O interstitial in amorphous InGaZnO4 (cooling rate 3 K/ps), at a site where it rests at charge 0 as a peroxide ion, with O bonded to In at 2.19 Å, In at 2.22 Å, Zn at 2.26 Å, and O bonded to Ga at 2.10 Å, Zn at 2.11 Å | HSE06 (remark: a learned potential made the glass; not checked against measurements, and a related check on crystals missed; the RPA puts such levels lower in energy; one site in one model) | trap depth Ec − Et (2-/0): 1.06 eV
O-site N in amorphous In-Zn mixed oxide ([In]:[Zn] = 1:5), at an O site originally bonded to Zn at 1.94 Å, Zn at 1.96 Å, Zn at 1.96 Å, Zn at 2.03 Å | DD-PBE0 (remark: a learned potential made the glass; not checked against measurements, and a related check on crystals missed; one site in one model) | trap depth Ec − Et (-/+): 1.12 eV | trap level Et − Ev (-/+): 1.78 eV
single N-for-O substitution in amorphous-phase Ga2O3, at an O site originally bonded to Ga at 1.82 Å, Ga at 1.84 Å, Ga at 1.89 Å | HISS (remark: a learned potential made the glass; not checked against measurements, and a related check on crystals missed; one site in one model) | trap depth Ec − Et (-/+): 1.62 eV | trap level Et − Ev (-/+): 2.87 eV
O-site N in amorphous In-Ga mixed oxide ([In]:[Ga] = 1:5), at an O site originally bonded to Ga at 1.85 Å, Ga at 1.86 Å, In at 2.18 Å | HISS (remark: a learned potential made the glass; not checked against measurements, and a related check on crystals missed; one site in one model) | trap depth Ec − Et (-/+): 0.98 eV | trap level Et − Ev (-/+): 2.80 eV
peroxide defect formed by hole self-trapping (charge state +2) in amorphous In-Ga-Zn-O (In:Ga:Zn = 1:3:2), mean over sites at the top of the valence band | r²SCAN (remark: a learned potential made the glass; not checked against measurements, and a related check on crystals missed) | trap depth Ec − Et (0/2+): 1.89 eV | trap level Et − Ev (0/2+): -0.22 eV
F on O's site in amorphous In-Ga-Zn oxide (In:Ga:Zn = 1:2:1), at an O site originally bonded to Ga at 1.84 Å, Ga at 1.87 Å, Zn at 2.33 Å | DD-PBE0 (remark: a learned potential made the glass; not checked against measurements; one site in one model; includes a lasting rearrangement of the glass) | trap depth Ec − Et (-/+): -0.30 eV
interstitial O in amorphous In-Zn oxide (In:Zn = 1:3), at a site where it rests at charge 0 as a peroxide ion, with O bonded to Zn at 2.07 Å, In at 2.28 Å, In at 2.41 Å, and O bonded to Zn at 2.05 Å, Zn at 2.10 Å, In at 2.22 Å | HSE06 (relaxed in HSE06) (remark: a learned potential made the glass; not checked against measurements, and a related check on crystals missed; one site in one model; includes a lasting rearrangement of the glass) | trap depth Ec − Et (-/0): 0.60 eV | trap level Et − Ev (2-/0): 1.32 eV | trap level Et − Ev (-/0): 1.42 eV
N on O's site in amorphous In-Ga-Zn oxide (In:Ga:Zn = 4:1:1), at an O site originally bonded to Ga at 1.98 Å, Zn at 2.05 Å, In at 2.11 Å, In at 2.21 Å | HSE06 (relaxed in HSE06) (remark: a learned potential made the glass; not checked against measurements, and a related check on crystals missed; one site in one model; may include the glass's own relaxation; includes a lasting rearrangement of the glass) | trap depth Ec − Et (0/+): 0.08 eV | trap level Et − Ev (-/+): 1.79 eV | trap level Et − Ev (0/+): 2.27 eV
interstitial O in amorphous In-Ga-Zn oxide (In:Ga:Zn = 2:3:1), at a site where it rests at charge 0 as a peroxide ion, with O bonded to Ga at 1.95 Å, In at 2.11 Å, and O bonded to Ga at 2.09 Å, In at 2.17 Å, In at 2.27 Å | r²SCAN (remark: a learned potential made the glass; not checked against measurements, and a related check on crystals missed; a single hole may be bound too weakly; one site in one model; a lower form of another sort isn't counted) | trap depth Ec − Et (-/0): 0.65 eV | trap depth Ec − Et (2-/-): 1.37 eV | trap level Et − Ev (-/0): 0.97 eV | trap level Et − Ev (2-/-): 0.25 eV
interstitial O2 in a-InGaZnO with In:Ga:Zn = 3:2:1, mean over sites beside voids | r²SCAN (remark: a learned potential made the glass; not checked against measurements, and a related check on crystals missed) | trap depth Ec − Et (2-/0): 0.27 eV | trap depth Ec − Et (-/0): 0.37 eV | trap depth Ec − Et (2-/-): 0.18 eV
O-site Cl in amorphous In-Ga mixed oxide ([In]:[Ga] = 1:1), at an O site originally bonded to Ga at 1.88 Å, Ga at 1.90 Å, In at 2.18 Å | r²SCAN (remark: a learned potential made the glass; not checked against measurements; one site in one model; may include the glass's own relaxation) | trap depth Ec − Et (-/+): -1.00 eV
fluorine-on-oxygen substitutional defect in amorphous indium-gallium-zinc oxide (In:Ga:Zn molar ratio of 2:1:1), at an O site originally bonded to Ga at 1.86 Å, Ga at 1.90 Å, In at 2.05 Å | DD-PBE0 (remark: a learned potential made the glass; not checked against measurements; one site in one model; includes a lasting rearrangement of the glass) | trap depth Ec − Et (-/+): 0.15 eV